Simulation summary

Formula & Functional & Remark & (-2/0) CTL above the VBM [eV] & (-2/0) CTL below the CBM [eV] & Fermi-level position of the 0/-2 charge-state transition, with the vacuum level as zero [eV] \\
\hline
Sn vacancy in free-standing puckered monolayer SnS & dielectric-dependent range-separated hybrid r²SCAN & such values missed their lab check & 1.53 & 1.55 & -4.14 \\